Formula	Symmetry	Case	Method	Remark	Result
bare Si(001) slab with the (2×1) reconstruction	-	band of the Si-H stretch of SiH2 bonded to Cl and Si (2 modes per cell) at the reacting site after the step SiH3Cl(g) → SiH2Cl* + H* (at the two atoms of one dimer (bare Si and bare Si)), 2.4 nm² surface cell	rev-vdW-DF2	the product may have lower forms	harmonic band position averaged over modes with intensities as weights 2123 cm-1
gaseous PO	-	name: phosphorus monoxide	r²SCAN-D4//ωB97X-D3(BJ)	not checked against measurements	ionization energy without geometry relaxation 8.67 eV; adiabatic IE 8.61 eV; vertical electron affinity (VEA) 1.19 eV; adiabatic electron affinity 1.31 eV; vertical detachment energy of the anion 1.38 eV
MgO (magnesium oxide)	Fm-3m, #225	(311) surface, 16.4 Å slab cleaved between layers 0.63 Å apart to expose O and Mg on opposite faces, positions optimized in the 1×1 cell, oxygen lying 2.42 Å below the highest atom of the oxygen face	DFT-r2SCAN	may depend on the slab's thickness	outward displacement from the ideal bulk position 0.00 angstrom; lateral atomic relaxation from the bulk-truncated position 0.02 angstrom; net Bader charge -1.64 e; shortest oxygen-magnesium distance 2.058 angstrom; site-resolved magnetic moment 0.04 Bohr magnetons
reaction Ru(C6H6)(chd)* → Ru(cyclo[CCHCHCHCHCH])(chd)* + H* on Ru(0001)	-	chd: 1,3-cyclohexadiene	harmonic transition-state theory on RPBE//rev-vdW-DF2	-	lg(k_rev/s⁻¹) at 300 °C, site-normalised, unit coverages -6.7; log10 of the reactive sticking coefficient at 300 °C -10.1
Cu	Fm-3m	free-standing 1.24 nm thick (111) film, 6 atomic layers, with 9 N atoms/nm² adsorbed in an ordered layer on the top face	RPBE on rescaled r²SCAN geometries	-	density of states at the Fermi energy per conductor atom 0.405 states/(eV atom)
missing O atom near the SiO2-on-Si3N4 interface	-	layer: amorphous SiO2, distance from interface 1: 5.1 Å, bonded atoms: 2 Si	DFT-HSE06	one site in one model; this method missed its lab check	one third of the trace of the 29Si hyperfine tensor A, atom with the most spin, charge state +1 -1214.8 MHz
gas-phase ion-pair formation e⁻ + AuMe(C2H4) → AuMe⁻ + C2H4⁺ + e⁻	-	-	CCSD(T)//ωB97X-D3(BJ)	not checked against measurements	thermochemical threshold at 0 K 11.01 eV
TiSi (titanium monosilicide)	Pnma, #62	interstitial oxygen atom, alternative low-energy configuration, O coordinated to 4 Ti and 2 Si, 1.91 Å from the closest Ti site of the defect-free lattice	DFT-r2SCAN	rough, from a coarse k-mesh	Ω_rel 8.4 Å^3
a-InGaZnO4 (cooling rate 270 K/ps)	-	In atom (bonded to 6 O at 2.10 to 2.30 Å), undefected host, quenched structure no. 1	LAK on r²SCAN geometries	such values missed their lab check, which had only other elements; a learned potential made the glass	C_Q(¹¹⁵In) 191 MHz
SiH2Br2* → SiHBr2* + H* on the Si-terminated tetragonal MoSi2(112) surface	-	-	harmonic transition-state theory on r²SCAN+rVV10//rev-vdW-DF2	the same calculation in rev-vdW-DF2 missed its lab check on barriers	decadic logarithm of the forward rate coefficient in s⁻¹ at 200 °C 8.3; decadic logarithm of the forward rate coefficient in s⁻¹ at 300 °C 9.0; decadic logarithm of the forward rate coefficient in s⁻¹ at 400 °C 9.4; lg(k_rev/s⁻¹) at 300 °C, site-normalised, unit coverages -2.5; log10 of the reactive sticking coefficient at 300 °C -3.5
solid Ti(C11H19O4)2(NMe2)2 (C11H19O4 has SMILES CC(C)(C)OC(=O)C=C([O-])OC(C)(C)C)	-	molecular crystal, sp. gr. P-1, Z(primitive) = 4	r²SCAN+rVV10//rev-vdW-DF2	the same calculation in rev-vdW-DF2 missed its lab check on differences between like compounds	static sublimation energy without vibrational contributions 144.9 kJ/mol; approximate solid-to-gas enthalpy change at 298 K (static energy change − 2RT) 139.9 kJ/mol
SiFBr2 + F⁺ + 2e⁻ channel in the electron ionization of gas-phase SiF2Br2	-	-	B2GP-PLYP-D3(BJ)//ωB97X-D3(BJ)	not checked against measurements	thermochemical threshold at 0 K 23.91 eV